Relaxed structures from a DFT study of the gas-phase protolysis SiH(N(CH3)2)(OCH3)2 + CH3OH → Si(N(CH3)2)(OCH3)3 + H2

They can include metastable forms and fragments. Learned potentials proposed many of the starting structures.

A free molecule (5 C, 15 H, 1 N, 3 O and 1 Si atoms, singlet), relaxed in ωB97X-D3(BJ):
25
pbc="F F F"
C 2.046 -1.131 -1.187
H 2.593 -0.196 -0.979
H 2.385 -1.53 -2.155
H 2.297 -1.859 -0.397
O 0.648 -0.911 -1.257
Si -0.198 -0.38 0.045
O -1.77 -0.444 -0.411
C -2.245 0.266 -1.539
H -1.773 -0.098 -2.467
H -2.047 1.349 -1.445
H -3.333 0.119 -1.613
O -0.059 -1.353 1.348
C -0.716 -2.608 1.427
H -1.81 -2.489 1.368
H -0.394 -3.28 0.613
H -0.456 -3.074 2.39
N 0.395 1.144 0.505
C 0.874 2.113 -0.462
H 0.995 1.645 -1.45
H 0.174 2.964 -0.574
H 1.853 2.528 -0.158
C 0.175 1.695 1.829
H -0.162 0.908 2.517
H 1.111 2.122 2.235
H -0.584 2.5 1.82
